| formula | space group | case | method | remark | result |
|---|---|---|---|---|---|
| beta-Si₃N₄ | P6₃/m | Rhᵢ, in the q = -3 charge state | DFT-r2SCAN | such values missed their lab check; metastable, as the same atoms form a lower defect; the frozen core may make Si's shifts 10 to 20% too large | Si 2p initial-state CLS (binding-energy scale, perfect-crystal reference) of one atom at a distance of 2.3 Å from the defect centre -2.14 eV; mean initial-state Si 2p binding energy shift of 2 atoms at 2.4 Å from the defect centre, relative to the pristine crystal -1.81 eV; Si 2p initial-state CLS (binding-energy scale, perfect-crystal reference) of one atom at a distance of 2.5 Å from the defect centre -1.55 eV; Si 2p initial-state CLS (binding-energy scale, perfect-crystal reference) of one atom at a distance of 3.2 Å from the defect centre -0.83 eV; Si 2p initial-state CLS (binding-energy scale, perfect-crystal reference) of one atom at a distance of 3.3 Å from the defect centre -1.13 eV |
| zircon-type HfSiO₄ | - | Hᵢ–Si_Hf center, in the q = -1 charge state | DFT-r2SCAN | such values missed their lab check; the frozen core may make Si's shifts 10 to 20% too large | Si 2p initial-state CLS (binding-energy scale, perfect-crystal reference) of one atom at a distance of 0.7 Å from the defect centre -0.02 eV; initial-state Si 2p core-level binding-energy shift relative to the perfect crystal (single atom 3.0 Å from the defect center, lower value of the 2 inequivalent sites at that distance) -0.76 eV; initial-state chemical shift of the silicon 2p binding energy, referenced to the perfect lattice, for the atom with the higher value of 2 distinct kinds lying 3.0 Å from the centre of the defect -0.17 eV; Si 2p initial-state CLS (binding-energy scale, perfect-crystal reference) of one atom at a distance of 3.6 Å from the defect centre 0.17 eV; Si 2p initial-state CLS (binding-energy scale, perfect-crystal reference) of one atom at a distance of 3.7 Å from the defect centre -0.85 eV; Si 2p initial-state CLS (binding-energy scale, perfect-crystal reference) of one atom at a distance of 3.8 Å from the defect centre -0.85 eV |